Computed values

crystal & symmetry & functional & remark & result \\
\hline
Hf3PbC2 & P6_3/mmc & r2SCAN & - & ρ_calc 13.20 g/cc; energy relative to competing phases -17 meV per atom; crystal binding energy relative to isolated atoms 7.06 eV atom⁻¹; N(EF) 0.25 per eV per atom \\
Zr4AlN2 (130) & Cmcm & r2SCAN & on (130), next to Zr & kinetic barrier to dissociation of surface-bound H2O with the r2SCAN meta-GGA 0.30 eV; r2SCAN dissociative adsorption energy of H2O (adjacent fragments) -2.86 eV; H2O dissociation TS energy (r2SCAN) -0.597 eV \\